Calculated properties

(0001)-oriented LaF3 surface, ligand transfer F* + TiCl4 → Cl* + TiFCl3, which hands Cl to a top La atom (originally bonded to 9 F; already with 2 Cl in place of as many F), 1.33 nm^2 surface supercell / transition-state theory on rev-vdW-DF2//r2SCAN+rVV10 (remark: r2SCAN+rVV10 missed its lab check on barriers; a higher saddle may lie on the way; other bonds change too; the products lie above the transition state) / log10 k (k in s⁻¹) at 150 °C, starting from the adsorbed state: 10.3 / log10 k (k in s⁻¹) at 250 °C, starting from the adsorbed state: 10.8 / log10 k (k in s⁻¹) at 350 °C, starting from the adsorbed state: 11.2
hexagonal InP [P63mc], B4 structure, fully relaxed (pure) shear in the (0001)[1-100] system / PBEsol (remark: not checked against measurements) / engineering shear strain at peak shear stress: 28 %
a (110) superlattice of perovskite BaTiO3 and BaSnO3, 1 and 1 cation planes in turn, stress-free, space group P4mm, pseudocubic axes a ≤ b / PBEsol on r2SCAN+rVV10 geometries (remark: this method missed its lab check) / ε_∞,aa: 5.24 / bb component of the electronic dielectric tensor: 5.24 / ε_∞ along c: 4.99
Zn2SnO4 (P4122), with 25% of Sn replaced by Ge (3.1 × 10^21 cm^-3), periodically doped with neutral impurities, r2SCAN cell parameters from before doping, excluding SOC / r²SCAN (remark: the same calculation in HSE06 missed its lab check; other states lie between the host-like edges) / calculated shift in bandgap energy from the undoped to the doped crystal (host-like band edges): -0.054 eV
amorphous Ga-Zn oxide (Ga:Zn = 1:2), O atom (of a hydroxyl; neighbours Ga at 1.89 Å (which has 4 O), Zn at 2.03 Å (4 O); H at 0.969 Å; 0.97 Å from the defect) at interstitial H (charge -1; as a hydroxyl; nearest metals Ga at 2.5 Å, Zn at 2.6 Å, Ga at 2.7 Å, Zn at 2.7 Å and Zn at 2.7 Å) / HSE06 ΔSCF on r2SCAN geometries (remark: a learned potential made the glass; metals trap two of the electrons, and in HSE06 such forms are almost never as stable as charge +1; without the cell's charged background, about 0.2 eV higher per unit of positive charge) / O 1s core-level shift (CLS) from the mean O binding energy in the pristine film: 1.44 eV
4H-SiC, beryllium-titanium pair (Be_{Si}–Ti_{Si}), lowest formation energy configuration for each q / r²SCAN (remark: the spin is unsure; not checked against measurements) / defect relaxation volume for q = 0: 4.0 Å^3 / strain derivative of the formation energy in charge state 0 under tensile biaxial strain in the (001) plane: -132 meV/% / strain derivative of the defect formation energy for uniaxial stress along [100] (tensile strain positive), charge state 0, minimum over defect orientations: -60 meV/% / strain derivative of the defect formation energy for uniaxial stress along [100] (tensile strain positive), charge state 0, maximum over defect orientations: -38 meV/%
HNMe2 adsorbed on Si(111), with one F on each top Si atom, molecular adsorption, coverage 0.87 nm⁻² / rev-vdW-DF2//r2SCAN+rVV10 (remark: not checked against measurements; an idealized termination) / adsorption energy, defined as E(adsorbate/surface) − E(surface) − E(free adsorbate): -0.59 eV
reactant complex of the gas-phase ligand exchange Sb(N(CH3)2)3 + AlCl3 → Sb(N(CH3)2)2Cl + Al(N(CH3)2)Cl2, singlet state / PW6B95-D3(BJ)//ωB97X-D3(BJ) (remark: not checked against measurements) / relative enthalpy at 298 K (vs. separated reactants): -189.8 kJ/mol
gas-phase dissociative electron attachment e⁻ + GaMe2(OAc) → GaMe2⁻ + OAc / CCSD(T)//ωB97X-D3(BJ) (remark: not checked against measurements) / 0 K thermochemical threshold energy: 4.12 eV
gas-phase dissociation RuH(hfac)(CO)2⁺ → RuH(CO)2⁺ + hfac, hfac: hexafluoroacetylacetonato / ωB97M-V//ωB97X-D3(BJ) (remark: not checked against measurements) / 0 K dissociation energy: 3.08 eV
reaction Al(CH3)3* → Al(CH3)2* + CH3* on Al-terminated RuAl(100) precovered with 1.2 (EtCp) per nm², cell cross-section 1.61 nm^2 / harmonic transition-state theory on RPBE//rev-vdW-DF2 (remark: the barrier may be too high, as the path starts above the reactants' lowest state; the saddle has no imaginary mode on a rigid slab; the layer rearranges into a higher form than its reference, and a lower one may exist; the search may have missed a lower arrangement of the layer; may be too fast, as any rise to the separated fragments isn't counted) / log10(k_f/s⁻¹) at 200 °C: 5.5 / log10(k_f/s⁻¹) at 300 °C: 6.8 / log10(k_f/s⁻¹) at 400 °C: 7.7 / decadic logarithm of the reactive sticking coefficient at 300 °C in the absence of blocking by the layer: -11.4
W in place of one Ti atom 5.1 Å below the Si/Ti-terminated TiSi(210) surface, axes b < c < a / RPBE on rescaled rev-vdW-DF2 geometries (remark: the same calculation in rev-vdW-DF2 missed its lab check on pure metals) / E_f(W_Ti) with respect to solid W and Ti: 1.33 eV